Calculations on TlV5S8 (Cm) with r²SCAN and PBEsol+U yield a C11 of 115 GPa, a C12 of 34.9 GPa, a C13 of 39.5 GPa, a C22 of 145 GPa, a C23 of 41.0 GPa and a C33 of 115 GPa.